Simulation summary

| compound | symmetry | case | theory | remark | result |
|---|---|---|---|---|---|
| monoclinic ZrO2 | P2_1/c | Ba atom occupying a Zr lattice site (Ba_Zr), net spin 0 μB at charge 0 and 1 μB at charge -1 | HSE06 hybrid DFT | one charge is never the lowest (negative U) | mass-weighted displacement ΔQ between charge states 0 and -1 4.01 amu^½ Å; largest atomic displacement between the 0 and -1 charge states 0.45 Å |
| 4H-SiC | - | vacancy–F defect pair (V_C–F_C), on the hexagonal site of C and the quasi-cubic site of C, net spin 0 μB at charge +1 and 1 μB at charge 0, in a metastable form at charge 0 | DD-r2SCAN | it has rearranged away from the named sites | mass-weighted displacement ΔQ between charge states +1 and 0 1.33 amu^½ Å; largest atomic displacement between the +1 and 0 charge states 0.14 Å |
| diamond cubic Si | Fd-3m | N–Bi defect pair (N_i–Bi_Si), net spin 0 μB at charge +2 and 1 μB at charge +1 | HISS | - | mass-weighted displacement ΔQ between charge states +2 and +1 1.72 amu^½ Å; largest atomic displacement between the +2 and +1 charge states 0.21 Å |
| HfZrO4 | Pc | interstitial N, net spin 0 μB at charge +3 and 1 μB at charge +2, in a metastable form at charge +2 | DD-r2SCAN | - | mass-weighted displacement ΔQ between charge states +3 and +2 6.64 amu^½ Å; largest atomic displacement between the +3 and +2 charge states 1.01 Å |
| HfO2 | Pca21 | interstitial O, net spin 0 μB at charge +2 and 1 μB at charge +1, in a metastable form at charge +2 | DD-r2SCAN | one charge is never the lowest (negative U) | mass-weighted displacement ΔQ between charge states +2 and +1 6.06 amu^½ Å; largest atomic displacement between the +2 and +1 charge states 0.67 Å |
| cubic In2O3 | - | vacancy–F defect pair (V_In–F_O), on the In site with 6 O neighbours at a mean 2.19 Å, net spin 1 μB at charge +1 and 0 μB at charge 0 | HISS | one charge is never the lowest (negative U) | mass-weighted displacement ΔQ between charge states +1 and 0 3.43 amu^½ Å; largest atomic displacement between the +1 and 0 charge states 0.13 Å |
| alpha-Al2O3 | R-3c | interstitial Ta atom (Ta_i), net spin 1 μB at charge +2 and 2 μB at charge +1 | DD-r2SCAN | one charge is never the lowest (negative U) | mass-weighted displacement ΔQ between charge states +2 and +1 1.43 amu^½ Å; largest atomic displacement between the +2 and +1 charge states 0.12 Å |
| rutile TiO2 | P42/mnm | Cu on Ti's site, net spin 3 μB at charge 0 and 2 μB at charge -1 | HSE06 hybrid DFT | the same atoms are lower as another defect; depends on the cell's size | mass-weighted displacement ΔQ between charge states 0 and -1 3.34 amu^½ Å; largest atomic displacement between the 0 and -1 charge states 0.24 Å |